We ran r2SCAN meta-GGA on ZrAl8C7 [R-3m] and found that its Drude plasma frequency is 0.57 eV, its square root of the mean-square Fermi velocity is 1.65 ×10⁵ m/s, its resistivity–mean free path product (ρλ) is 303 ×10⁻¹⁶ Ω m², its plasma frequency along the direction where it is lowest is 0.20 eV, its max. plasma freq. is 0.68 eV and its best-axis ρλ is 218 ×10⁻¹⁶ Ω m².
When orthorhombic Au$_3$IrNb$_{12}$ [Pmmm] is calculated with r2SCAN meta-GGA, the Drude plasma frequency is 2.69 eV, the square root of the mean-square Fermi velocity is 1.95 ×10⁵ m/s, the resistivity–mean free path product (ρλ) is 15.2 ×10⁻¹⁶ Ω m², the plasma frequency along the direction where it is lowest is 2.62 eV, the max. plasma freq. is 2.75 eV and the best-axis ρλ is 15.1 ×10⁻¹⁶ Ω m².
We ran r2SCAN meta-GGA on orthorhombic PtIrLa$_2$ [Amm2] and found that its Drude plasma frequency is 4.63 eV, its square root of the mean-square Fermi velocity is 6.44 ×10⁵ m/s, its resistivity–mean free path product (ρλ) is 15.1 ×10⁻¹⁶ Ω m², its plasma frequency along the direction where it is lowest is 4.18 eV, its max. plasma freq. is 4.94 eV and its best-axis ρλ is 13.4 ×10⁻¹⁶ Ω m².
We ran r2SCAN meta-GGA on tetragonal AlGa$_5$Ti$_4$ [P4/m] and found that its Drude plasma frequency is 3.50 eV, its square root of the mean-square Fermi velocity is 3.78 ×10⁵ m/s, its resistivity–mean free path product (ρλ) is 16.2 ×10⁻¹⁶ Ω m², its plasma frequency along the direction where it is lowest is 2.85 eV, its max. plasma freq. is 3.78 eV and its best-axis ρλ is 14.9 ×10⁻¹⁶ Ω m².
We ran r2SCAN meta-GGA on monoclinic CoNiS$_4$ [P2$_1$/c] and found that its Drude plasma frequency is 1.94 eV, its square root of the mean-square Fermi velocity is 3.65 ×10⁵ m/s, its resistivity–mean free path product (ρλ) is 51.5 ×10⁻¹⁶ Ω m², its plasma frequency along the direction where it is lowest is 1.72 eV, its max. plasma freq. is 2.12 eV and its best-axis ρλ is 42.6 ×10⁻¹⁶ Ω m².
We ran r2SCAN+rVV10 on orthorhombic RuMgLa$_2$ [Cmcm] and found that its Drude plasma frequency is 2.62 eV, its square root of the mean-square Fermi velocity is 3.37 ×10⁵ m/s, its resistivity–mean free path product (ρλ) is 26.3 ×10⁻¹⁶ Ω m², its plasma frequency along the direction where it is lowest is 2.28 eV, its max. plasma freq. is 2.88 eV and its best-axis ρλ is 22.2 ×10⁻¹⁶ Ω m².
We ran r2SCAN meta-GGA on orthorhombic SnIn$_3$Ag$_4$ [Pmm2] and found that its Drude plasma frequency is 6.38 eV, its square root of the mean-square Fermi velocity is 10.7 ×10⁵ m/s, its resistivity–mean free path product (ρλ) is 13.3 ×10⁻¹⁶ Ω m², its plasma frequency along the direction where it is lowest is 5.33 eV, its max. plasma freq. is 6.98 eV and its best-axis ρλ is 11.4 ×10⁻¹⁶ Ω m².
We ran r2SCAN meta-GGA on Sc2CH2 [P-3m1] and found that its Drude plasma frequency is 2.03 eV, its square root of the mean-square Fermi velocity is 4.08 ×10⁵ m/s, its resistivity–mean free path product (ρλ) is 57.0 ×10⁻¹⁶ Ω m², its plasma frequency along the direction where it is lowest is 1.92 eV, its max. plasma freq. is 2.24 eV and its best-axis ρλ is 45.9 ×10⁻¹⁶ Ω m².